r²SCAN predicts that a (100) slab of ordered Ga0.2Al0.8As in I-4m2, no. 119 (film 6.0 angstroms in thickness) has a calculated band gap of 0.6 eV. GGA-PBEsol predicts that a neutral Ca interstitial in Ca4RhAg3 in R-3m (32-atom cell) has a density of states within about 0.4 eV of the Fermi level of 0.519 states/eV per atom. HSE predicts that NiAg7 in Fm-3m (remark: doubtful) has a density of states within about 0.4 eV of the Fermi level of 0.243 states/eV per atom. GGA-PBEsol gives substitutional Ga on the Sb site (Ga_Sb) in AmSb in R-3m, no. 166 (1 out of 14) a lattice constant a of 4.396 Å, a lattice constant c of 10.73 Å, a mean distance from the doped site to its 6 nearest neighbours of 3.111 Å and a change in volume per atom of -0.448 %.